Simulation summary

| Crystal | Symmetry | System | Method | Remark | Result |
|---|---|---|---|---|---|
| ZnAl2SiP4 | I-42m | on the lattice of ZnGa2SiP4 | MACE-MPA-0+D3(BJ) (machine-learned potential) | - | minimum optical phonon frequency ω_min at the Γ point (imaginary modes negative) 115.9 cm-1 |
| AuCd5 | P-62m | - | PBEsol | - | C33 111.2 GPa; C44 41.19 GPa; direction-averaged ωp 7.121 eV; basal-plane Drude plasma energy ħω_p 6.711 eV; c-axis Drude plasma frequency 7.878 eV; ⟨ρλ⟩ (orientational average) 13.58 10⁻¹⁶ Ω m² |
| AlSeI | C2/m | - | LDA | - | minimum optical phonon frequency ω_min at the Γ point (imaginary modes negative) 30.04 cm-1 |
| CsKNa2Te2 | P4mm | - | PBEsol | - | Debye characteristic temperature from elastic data 149.5 K |
| Cd4S3Se | I4/mmm | +2% [100] uniaxial strain | MACE-MPA-0 (machine-learned potential) | without LO-TO splitting | highest Γ-point phonon frequency 237 cm-1 |
| Nb2MoO8 | P1 | - | PBEsol | - | heat of formation -2.4 eV per atom |
| FeIr3Rh | Cm | - | PBEsol | not the ground state | mean atomic volume 13 A^3/atom |
| GaAlB2P4 | Amm2 | biaxial ε∥ = -1%, (001) plane | vdW-DF2 | without LO-TO splitting | highest Γ-point phonon frequency 639 cm-1 |